Simulation summary

BiSeBr, neutral Bi-on-Br antisite in a sheet, 36-atom cell
functional: HSE06
remark: doubtful
ionization potential (IP): 6.01 eV

Sb6SSe3Te5 in Cm, sheet, 1 layer
functional: rVV10
remark: doubtful
ionization potential (IP): 5.32 eV